According to DD-RSH-CAM, the S_O defect in polar orthorhombic zirconia (at the 4a Wyckoff position with 3 Zr + 1 O neighbours, average distance 2.23 Å) has a no-phonon line energy for hole trapping by the defect in charge state -1 of 5.74 eV, a structural relaxation energy after a defect of charge -1 captures a hole of 1.11 eV, an average vibrational quantum for hole capture by a center of charge -1 of 58 meV, a classical barrier ΔEb for non-radiative hole capture in the -1 charge state of 4.82 eV, a luminescence peak if a centre of charge -1 captures a hole radiatively of 4.63 eV and an emission FWHM at 300 K for hole capture in charge state -1 of 0.66 eV.

At the scalar-relativistic PBE0 level, an isolated pair of neutral Ru and In atoms (lowest electronic state found, head-on collision, by centre-of-mass energy) (remark: not checked against measurements) shows a distance of closest approach at 1 eV of 2.019 Å, a distance of closest approach at 3 eV of 1.910 Å, a distance of closest approach at 10 eV of 1.717 Å, a distance of closest approach at 30 eV of 1.483 Å, a distance of closest approach at 100 eV of 1.200 Å and a distance of closest approach at 300 eV of 0.942 Å.

At the r2SCAN level, an In atom (neighbours O at 2.09, 2.10, 2.13 and 2.25 Å; H at 1.87 Å; nearest metal Ga at 2.99 Å; 1.87 Å from the defect) at an O vacancy holding two H (charge +2; as one H on metal and a hydroxyl; the missing O was bonded to 3 In and 1 Zn; nearest metals In at 2.1 Å, In at 2.1 Å, In at 2.6 Å, Zn at 2.7 Å and In at 3.6 Å) in a-InGaZnO (In:Ga:Zn = 5:1:3) (remark: not checked against measurements; a learned potential made the glass; includes a lasting rearrangement of the glass; without the cell's charged background, about 0.2 eV higher per unit of positive charge; with the core hole its sign may differ) shows an initial-state In 1s core-level shift (CLS) from the mean In binding energy in the defect-free film of 0.46 eV and an initial-state In 1s core-level binding energy shift relative to the same atom in the defect-free structure of 0.35 eV.

According to optB88-vdW//rev-vdW-DF2, Ta(NH)I/ε-TaN(10-11) (N-terminated surface) (remark: the same calculation in rev-vdW-DF2 missed its lab check) has a formation energy referenced to solid Ta and gas-phase HI, NH3 and H2 of -3.51 eV.

According to B3LYP-D4/C-PCM, the first transition state in the aqueous cleavage of the Si-O bond of Si-OH at a corner of the cube Si8O12, whose other corners bear H (a cluster model of SiO2) by HF2⁻ (3 further explicit waters, etchant at 1 mol/L, associative path; at this point: Si-F forms and H transfer) has a r(Si–O_leaving) of 1.687 Å, a magnitude of the imaginary vibrational frequency of 127 1/cm, a forming Si–F bond distance of 2.242 Å and an angle between the incoming and leaving groups at the reaction center of 178 degrees.

According to HSE06, monoclinic (P21/c) Hf0.5Zr0.5O2 with Sb on 12.5% of the cation sites and compensating vacancies on 3.12% of the O sites (stress-free, one quasi-random Hf14Zr14Sb4O62 cell) (remark: not checked against measurements) has a mean electronic dielectric constant of 4.56.

At the r2SCAN on HSE06 geometries level, H_i–C_Si in low quartz (silica) (charge 0, spin 1/2, about C1 symmetry, nucleus: O with 1 C at 1.38 Å and 1 Si at 1.65 Å, 1.38 Å from the atom with the most spin) (remark: this charge is never the stable one) shows an e²qQ/h for ¹⁷O of -8.98 MHz and a net spin within the atom's Voronoi cell of 0.081 electrons.

According to DD-r2SCAN + one-dimensional multiphonon theory with HSE06 coupling, the Hg_Ga defect in monoclinic IGZO (space group P2/m) (cation-ordered cell, M = 1 μB at charge 0, M = 0 μB at charge -1) (remark: from an extrapolated curve; other routes probably dominate; such values missed their lab check badly, and real capture can be far faster) has a hole capture cross-section σp at 300 K via direct multiphonon emission, defect charge q = -1 before capture of 2.3e-19 cm².

According to DD-r2SCAN, P on N's site next to interstitial F in wurtzite GaN (space group P63mc) (in its lowest form at each charge) (remark: not checked against measurements) has an ε(+3/+1) − Ev of 1.11 eV, a pressure coefficient of ε(+3/+1) − EV of -13 meV/GPa and a linear pressure coefficient of E_CBM − ε(+3/+1) of 51 meV/GPa.

According to ωB97M-V/C-PCM//B3LYP-D4, the formation of HBr and SiF(SiH3)3 from HF and SiBr(SiH3)3 in aqueous solution (1 molar in pure water, molecules treated as undissociated, explicit solvent omitted) (remark: checked against only a few measurements) has a Gibbs free energy of reaction at 25 °C of -8.6 kJ/mol.

At the rev-vdW-DF2 level, a 0°-aligned H-MoTe2 homobilayer with the top layer's anions over the bottom layer's cations (AbA BcB) (anions in capital letters, lowest plane first, field D/ε0 applied along the stacking axis, positive bottom to top, atoms not allowed to move, steps give the vacuum over the slab relative to that under it, omitting the drop the field alone would produce) (remark: not checked against measurements) shows an electrostatic potential step at D/ε0 = -2 V/nm of -2615.8 mV, an electrostatic potential step at D/ε0 = -1 V/nm of -1336.7 mV, an electrostatic potential step at D/ε0 = -0.4 V/nm of -569.8 mV, an electrostatic potential step at D/ε0 = 0 V/nm of -58.2 mV, an electrostatic potential step at D/ε0 = 0.4 V/nm of 453.1 mV and an electrostatic potential step at D/ε0 = 1 V/nm of 1220.2 mV.

According to transition-state theory on optB88-vdW//r2SCAN+rVV10, the reaction Mo(CO)6 → Mo(CO)5* + CO* at a full inhibitor layer of trimethoxy(propyl)silane (bound by Si(nPr)(OMe)3 → SiC5H13O2* + CH2O* + ½ H2; 2.0 per nm²) on clean Mo(110) surface (at a gas pressure of 10 Pa, in a 1.54 nm² simulation cell) (remark: not checked against measurements; from a constrained structure, not a true saddle; other bonds change too; the inhibitors move aside, over an unknown barrier; the top may be a constrained point on the way into the layer; with estimated vibrations) has an activation energy for reaction out of the adsorbed state from the Arrhenius equation at 250 °C of 1.04 eV, a log10 of the first-order rate constant for reaction of the adsorbed species, in s⁻¹, at 250 °C of 2.1, a base-10 logarithm of the reverse rate coefficient in s⁻¹ at 250 °C of -10.3 and a log10 γ (γ = reaction probability per collision) at 250 °C of -8.5.

According to r2SCAN+rVV10, the band of the antisymmetric Hf-Cl stretch of Cl bonded to Hf (2 modes per cell) at the reacting site after the step HfCl4 → HfCl3* + Cl* on clean Al(111) surface (A_cell = 1.1 nm²) (remark: not checked against measurements; the product may have lower forms) has an infrared band strength per cell for out-of-plane polarisation of 2.9 km/mol.

According to HSE06 on r2SCAN+rVV10 geometries, a 180° ferroelectric domain wall lying in the (31-40) plane of wurtzite CuI (IDB* inversion domain boundary, kinks every 3½ unit cells, wall step by motion of these kinks) (remark: not checked against measurements; small changes of the gap are unreliable) has a theoretical bandgap energy (of a single domain, on the supercell's k-mesh) of 2.63 eV, a theoretical bandgap energy (with the walls, on the supercell's k-mesh) of 2.59 eV, a ΔE_VBM relative to a single domain of -0.04 eV and a conduction band edge relative to a single domain's of -0.09 eV.

According to r2SCAN, a Zn atom (bonded to 4 O; 3.05 Å from the defect) at an O vacancy holding one H (charge -1; as H on metal; the missing O was bonded to 1 Ga and 3 Zn; nearest metals Ga at 1.7 Å, Zn at 2.0 Å, Zn at 2.7 Å, Zn at 3.1 Å and Zn at 3.2 Å) in a-InGaZnO (In:Ga:Zn = 1:3:6) (remark: not checked against measurements; a learned potential made the glass; it may ionize in a larger cell; metals trap two of the electrons, and in HSE06 such forms are almost never as stable as charge +1; without the cell's charged background, about 0.2 eV higher per unit of positive charge; with the core hole its sign may differ) has an initial-state Zn 1s core-level shift (CLS) from the mean Zn binding energy in the defect-free film of -0.33 eV and an initial-state Zn 1s core-level binding energy shift relative to the same atom in the defect-free structure of -0.23 eV.

According to scalar-relativistic CCSD(T), the K + Sr system (two neutral atoms in free space) (lowest electronic state found, relative to the separated-atom limit) (remark: not checked against measurements) has an interaction potential at an internuclear distance of 4 Å of -0.056 eV.